Task: estimate the r2SCAN on HSE06 geometries result for a Mg–Sc defect pair (Mg_Si–Sc_Si) in 4H-SiC (P6_3mc, No. 186) (4H polytype, charge -1, spin 1, on the hexagonal site of Si and the quasi-cubic site of Si, about C1 symmetry, nucleus: C with 3 Si at 1.82 to 1.84 Å and 1 Mg at 2.06 Å, 3.24 Å from the atom with the most spin) (remark: the ground state is unsure).
Answer: ∫(ρ↑ − ρ↓) dV over the atom's Voronoi cell 0.142 electrons

Q: What does DD-PBE0 on HSE06 geometries give for a C–Nb defect pair (C_O–Nb_Hf) in monoclinic HfO2 (P2_1/c, No. 14) (charge +2, spin 1/2, on the O site with 3 Hf at a mean 2.08 Å, about C1 symmetry, nucleus: Hf with 7 O at 2.02 to 2.24 Å, 3.1 Å from the atom with the most spin)?
A: The ∫(ρ↑ − ρ↓) dV over the atom's Voronoi cell is 0.010 electrons.